First-principles data

We ran OFR2 on Cr1 Ta3 [P4/mmm] (on the lattice of Ta3W) and found that its spin polarization ratio near the Fermi energy is -25.86 % and its largest atomic spin magnetic moment is 1.317 μB.
When Lu1 P2 Ta1 [P6₃/mmc] is calculated with SevenNet-0 (machine-learned potential), the elastic tensor component C44 is 56.69 GPa, the ν_VRH is 0.416, the isotropic aggregate V_P is 3.870 km/s, the transverse sound velocity v_t of the polycrystalline aggregate is 1.469 km/s and the elastic Debye temperature θ_D is 191.8 K.
We ran HSE06 on In2C3N6 [C2/m] (+1.5% uniaxial strain along [100]) and found that its distance from C to its farthest first-shell neighbor is 1.271 angstrom.
We ran PBEsol on NaLiBe2As2 [P-3m1] and found that its bulk modulus K is 48 GPa.
When Ag1 B1 Ti1 [Cmcm] (+1.2% biaxial strain in the (100) plane) is calculated with r2SCAN, the min. optical phonon freq. at Γ (imag. as negative) is 139.8 cm-1.
When CsGaAsH [P3m1] is calculated with PBE0-1/3, the calculated band gap E_g is 2.9 eV.
We ran r²SCAN+rVV10 on Hf4GeSi [I422] and found that its cell volume per atom is 19 Å³ per atom.
We ran MS-PBEl on Mg1 Ru2 Ti1 [P4/mmm] (on the lattice of MgVRu2) and found that its density of states within about 0.2 eV of the Fermi energy is 0.898 states/eV per atom and its Fermi-surface average of v_F is 4.066 10⁵ m/s.